First-principles data

BaSb2O6(11-20) surface (P-31m, No. 162), t_film = 5.4 Å by r²SCAN => γ_surf 1.0 J m⁻²
BaMn2As2(101) surface (I4/mmm, No. 139), t_film = 3.7 Å by GGA-PBE (remark: not the ground state) => γ_surf 0.8 J m⁻²
Cu3Ni(111) surface (Pm-3m, No. 221), t_film = 8.2 Å by MACE-MPA-0 (machine-learned potential) => γ_surf 1.4 J m⁻²
Bi3Sb(010) surface (Cm, No. 8), t_film = 4.5 Å by PET-OMAD-S (machine-learned potential) => γ_surf 0.3 J m⁻²
TiCrC2(10-10) surface (R-3m, No. 166), t_film = 3.4 Å by MACE-MPA-0 (machine-learned potential) => γ_surf 2.6 J m⁻²
GaAlN2(11-20) surface (P3m1, No. 156), t_film = 7.9 Å by PBE+D3(BJ) (remark: doubtful: it includes the strain energy of another functional's geometry) => γ_surf 2.4 J m⁻²
BaS(11-20) surface (P63/mmc, No. 194), t_film = 4.4 Å by GGA-PBE (remark: doubtful: it includes the strain energy of another functional's geometry) => γ_surf 0.5 J m⁻²
TaNbP2 (Imm2), (100) surface, 8.3 Å film by PET-MAD-S 1.6 (machine-learned potential) => γ_surf 2.8 J m⁻²
NiAs2(111) surface (Fm-3m, No. 225), t_film = 16.7 Å by PW91 (remark: doubtful: it includes the strain energy of another functional's geometry) => γ_surf 0.5 J m⁻²
LaRhGe3 (I4mm), (100) surface, 6.7 Å film by r²SCAN (remark: doubtful: it includes the strain energy of another functional's geometry) => γ_surf 1.0 J m⁻²
CoPdNi(11-20) surface (P3m1, No. 156), t_film = 6.5 Å by GGA-PBEsol => γ_surf 2.2 J m⁻²
RuCoNiCu(100) surface (I-4m2, No. 119), t_film = 5.3 Å by GGA-PBEsol => γ_surf 2.8 J m⁻²
TlAlSSe (R3m), (11-20) surface, 3.7 Å film by PET-OMAD-S (machine-learned potential) => γ_surf 0.1 J m⁻²
thenardite (Na2SO4) (Fddd, No. 70), (010)-oriented surface, t_film = 12.2 Å by MACE-MPA-0 (machine-learned potential) => γ_surf 0.5 J m⁻²
ferroelectric orthorhombic ZrO2(100) surface, t_film = 5.3 Å by rigid-ion Morse (force field) => γ_surf 2.4 J m⁻²; vs experiment: ZrO2 (monoclinic, P21/c): mean surface energy = 1.9 J/m² (surface enthalpy, derived from calorimetric data)
TaNbAsP(010) surface (Pc, No. 7), t_film = 4.8 Å by RPBE (remark: doubtful: it includes the strain energy of another functional's geometry) => γ_surf 1.5 J m⁻²